DFT results

At the G0W0 from r²SCAN, before the exciton level, Ca4H5(NH)(NH2) (space group Cm, No. 8) shows a calculated G0W0 band gap without excitonic effects of 4.03 eV.
At the G0W0 from r²SCAN, before the exciton level, Cs2KB6O10Br (space group Cm) shows a calculated G0W0 band gap without excitonic effects of 8.24 eV.
According to G0W0 from r²SCAN, before the exciton, Se8O15 (space group C2, No. 5) has a calculated G0W0 band gap without excitonic effects of 2.54 eV.
According to G0W0 from r²SCAN, before the exciton, H4Si2C2OF2 (space group Imm2, No. 44) has a calculated G0W0 band gap without excitonic effects of 8.34 eV.
According to G0W0 from r²SCAN, before the exciton, ordered Hf0.5Ti0.5O2 (space group P-1, No. 2) has a calculated G0W0 band gap without excitonic effects of 5.20 eV.
At the G0W0 from r²SCAN, before the exciton level, chalcopyrite LiGaTe2 (space group I-42d) shows a calculated G0W0 band gap without excitonic effects of 2.95 eV.
At the G0W0 from r²SCAN, before the exciton level, Ba9Ni4Sn5O27 (space group R-3m, No. 166) shows a calculated G0W0 band gap without excitonic effects of 3.44 eV.
According to G0W0 from r²SCAN, before the exciton, rhombohedral LaAlO3 (space group R-3c) has a calculated G0W0 band gap without excitonic effects of 6.05 eV.
At the G0W0 from r²SCAN, before the exciton level, MgGa2SiP4 (space group I-42m, No. 121) shows a calculated G0W0 band gap without excitonic effects of 2.41 eV.
At the G0W0 from r²SCAN, before the exciton level, FrRbS (space group P-62m, No. 189) shows a calculated G0W0 band gap without excitonic effects of 3.25 eV.
According to G0W0 from r²SCAN, before the exciton, BPS4 (space group P21, No. 4) has a calculated G0W0 band gap without excitonic effects of 4.08 eV.
According to G0W0 from r²SCAN, before the exciton, scheelite HfGeO4 has a calculated G0W0 band gap without excitonic effects of 6.90 eV.
According to G0W0 from r²SCAN, before the exciton, perovskite CsCdF3 has a calculated G0W0 band gap without excitonic effects of 7.02 eV.
At the G0W0 from r²SCAN, before the exciton level, Zr3O3N2 (space group Cmcm, No. 63) shows a calculated G0W0 band gap without excitonic effects of 4.38 eV.
According to G0W0 from r²SCAN, before the exciton, Zr3SnO8 (space group P-43m, No. 215) has a calculated G0W0 band gap without excitonic effects of 6.07 eV.
At the G0W0 from r²SCAN, before the exciton level, H8Si12C4O23F2 (space group P1, No. 1) shows a calculated G0W0 band gap without excitonic effects of 8.11 eV.
At the G0W0 from r²SCAN, before the exciton level, Li2MgBr4 (space group Fmmm, No. 69) shows a calculated G0W0 band gap without excitonic effects of 6.71 eV.
At the G0W0 from r²SCAN, before the exciton level, Sc3RhS6 (space group C2/c) shows a calculated G0W0 band gap without excitonic effects of 2.32 eV.
At the G0W0 from r²SCAN, before the exciton level, K2SnCl4 (space group Cc, No. 9) shows a calculated G0W0 band gap without excitonic effects of 6.25 eV.
At the G0W0 from r²SCAN, before the exciton level, Mg15Zn4O19 (space group R-3) shows a calculated G0W0 band gap without excitonic effects of 6.11 eV.
At the G0W0 from r²SCAN, before the exciton level, O3-NaScO2 (space group R-3m, No. 166) shows a calculated G0W0 band gap without excitonic effects of 6.91 eV.
According to G0W0 from r²SCAN, before the exciton, HfV2MoO10 (space group Pmn21) has a calculated G0W0 band gap without excitonic effects of 3.75 eV.
According to G0W0 from r²SCAN, before the exciton, LiMgCdGaO4 (space group Pc, No. 7) has a calculated G0W0 band gap without excitonic effects of 4.58 eV.
At the G0W0 from r²SCAN, before the exciton level, Sn2O3 (space group R-3, No. 148) shows a calculated G0W0 band gap without excitonic effects of 4.01 eV.
At the G0W0 from r²SCAN, before the exciton level, Ga5O6N (space group P63mc, No. 186) shows a calculated G0W0 band gap without excitonic effects of 4.60 eV.
At the G0W0 from r²SCAN, before the exciton level, S6O17 (space group P1, No. 1) shows a calculated G0W0 band gap without excitonic effects of 6.44 eV.
According to G0W0 from r²SCAN, before the exciton, ordered Mg0.2Zn0.8S (space group Pmn21, No. 31) has a calculated G0W0 band gap without excitonic effects of 3.80 eV.
At the G0W0 from r²SCAN, before the exciton level, Sc2IF5 (space group P4/mmm, No. 123) shows a calculated G0W0 band gap without excitonic effects of 5.36 eV.
At the G0W0 from r²SCAN, before the exciton level, Y8AgIn7O24 (space group P-1) shows a calculated G0W0 band gap without excitonic effects of 2.42 eV.
At the G0W0 from r²SCAN, before the exciton level, TiSnO4 (space group P2/c, No. 13) shows a calculated G0W0 band gap without excitonic effects of 4.64 eV.
According to G0W0 from r²SCAN, before the exciton, KNbO2 (space group P-6m2, No. 187) has a calculated G0W0 band gap without excitonic effects of 1.88 eV.
According to G0W0 from r²SCAN, before the exciton, CaCN2 (space group R-3m) has a calculated G0W0 band gap without excitonic effects of 5.97 eV.